DFT results

Within PBEsol+D3, the (100) surface plane of Hg5Se4Te (I-4m2) (8.8 Å thin film) is found to have a valence band maximum below the vacuum level of 5.33 eV.
In the lab, SiO2 (amorphous) shows an ionisation energy of 9.4 eV. The (110) surface plane of orthorhombic tridymite (SiO2) (C2221) (8.7 Å thin film) was studied in LDA, where its valence band maximum below the vacuum level equals 8.35 eV.
The (110) surface plane of 3C-SiC (F-43m) (H-passivated thin film, t = 6.2 Å) was studied in GGA-PBEsol, where its valence band maximum below the vacuum level equals 5.14 eV.
The (10-10) surface plane of wurtzite BN (6.6 Å thin film) was studied in GGA-PBEsol, where its valence band maximum below the vacuum level equals 5.80 eV.
The (100) surface of Mg4CdS5 (I-4m2) (6.0 Å film) was studied in GGA-PBEsol, where its valence band maximum below the vacuum level equals 6.00 eV.
Within r²SCAN, the (0001) surface plane of ecandrewsite (ZnTiO3) (9.2 Å thin film) is found to have a valence band maximum below the vacuum level of 6.74 eV.
The (111) surface plane of cubic BaCl2 (17.1 Å thin film) was studied in GGA-PBE, where its valence band maximum below the vacuum level equals 7.10 eV.
The (11-20) surface plane of LiNbO3-type LiTaO3 (7.7 Å thin film) was studied in GGA-PBE, where its valence band maximum below the vacuum level equals 7.08 eV.
A freestanding sheet of 2H-WSSe (N = 3 layers) was studied in LDA (remark: doubtful), where its valence band maximum below the vacuum level equals 4.04 eV.
Within LDA+U, the (001) surface plane of TiGe2O6 (C2) (5.9 Å thin film) is found to have a valence band maximum below the vacuum level of 8.09 eV.
Within GGA-PBEsol, the (110) surface of Li2ClBr (P4/mmm) (10.7 Å film) is found to have a valence band maximum below the vacuum level of 6.75 eV.
Within HSE, a freestanding sheet of Ge4H (Br-terminated in place of the outermost H) is found to have a valence band maximum below the vacuum level of 5.83 eV.
Within GGA-PBEsol, the (11-20) surface plane of Ca2Cl3Br (P-6m2) (9.4 Å thin film) is found to have a valence band maximum below the vacuum level of 6.15 eV.
A freestanding sheet of Ga2SeS (P63mc) (1L) was studied in PBE+D3 (remark: doubtful), where its valence band maximum below the vacuum level equals 5.62 eV.
In experiments on MgO (Fm-3m), the ionisation energy is 9.1 eV (UPS). Within GGA-PBE, the (001) surface plane of rock-salt MgO (4.2 Å thin film) is found to have a valence band maximum below the vacuum level of 5.27 eV.
A freestanding sheet of GeSb2Se4 (R3m) (1L) was studied in HSE (remark: doubtful), where its valence band maximum below the vacuum level equals 5.82 eV.
Within GGA-PBEsol, the (11-20) surface plane of CSi3 (P3m1) (6.7 Å thin film) is found to have a valence band maximum below the vacuum level of 4.73 eV.
When GaP (F-43m) is measured, the ionisation energy is 6.05 eV. The (11-20) surface plane of wurtzite GaP (P63mc) (7.6 Å thin film) was studied in GGA-PBEsol, where its valence band maximum below the vacuum level equals 5.47 eV.
The (11-20) surface plane of Ga2AlPAs2 (P3m1) (4.0 Å thin film) was studied in LDA, where its valence band maximum below the vacuum level equals 5.56 eV.
Within HSE, a freestanding sheet of WMoO6 (Amm2) (N = 2 layers) (remark: doubtful) is found to have a valence band maximum below the vacuum level of 8.40 eV.
Measurements on GaSb (F-43m) find an ionisation energy of 4.76 eV. Within GGA-PBEsol, the (10-10) surface plane of wurtzite GaSb (15.2 Å thin film) is found to have a valence band maximum below the vacuum level of 4.45 eV.
A thin film exposing the (001) face of SrTe (thickness ≈ 13 Å, Ca substituted for the outermost Sr) was studied in LAK, where its valence band maximum below the vacuum level equals 5.16 eV.
Within HSE, the (010) surface of ZrSiN2O (Cc) (11.5 Å film) is found to have a valence band maximum below the vacuum level of 6.86 eV.
Within BLYP, the (11-20) surface of CaZrNP (R3m) (3.5 Å film) is found to have a valence band maximum below the vacuum level of 3.79 eV.